Calculated properties

bare wurtzite ZnO(10-10) surface, surface Zn atom (bonded to 3 O, and to I of the adsorbate; level with the adsorbate-free surface's top heavy atom) beside reacted SiH2I2 (split into H2ISi (on O and Zn) and I (on Zn)), adsorbed at an areal density of 0.75/nm²
functional: r2SCAN+rVV10
remark: other products may be lower
shortest bond length Zn-O: 1.89 Å
longest bond length Zn-O: 2.00 Å
bond length Zn-I (to the adsorbate): 2.82 Å

alpha-Al2O3 (space group R-3c), Ca on Al's site next to Ga on Al's site, charge 0, spin 1/2, about C1 symmetry, nucleus: O with 2 Al at 1.87 to 1.93 Å, 1 Ga at 1.93 Å and 1 Ca at 2.15 Å, 2.18 Å from the atom with the most spin
functional: DFT-HSE06
principal ¹⁷O hyperfine value (smallest in size): -0.31 MHz
principal ¹⁷O hyperfine value (middle in size): 0.76 MHz
principal ¹⁷O hyperfine value (largest in size): -183 MHz
core-polarization part of the isotropic ¹⁷O hyperfine coupling: 51.2 MHz

c-In2O3, N–Al complex (N_O–Al_In), charge 0, spin 1/2, on the In site with 6 O at a mean 2.18 Å, about C1 symmetry, nucleus: In with 5 O at 2.14 to 2.29 Å and 1 N at 2.22 Å, 2.22 Å from the atom with the most spin
functional: DD-PBE0 on HSE06 geometries
quadrupole coupling eQVzz/h of ¹¹⁵In: 105 MHz
net spin on the atom (in its Voronoi cell): -0.005 electrons

Al (space group Fm-3m), randomly placed Ag atoms on Al sites, 2.9 per 100 lattice sites
functional: DFT-PBEsol
shortest distance from Ag to the nearest Ag: 2.91 Å
shortest distance from Ag to the nearest Al: 2.80 Å
shortest distance from Al to the nearest Al: 2.82 Å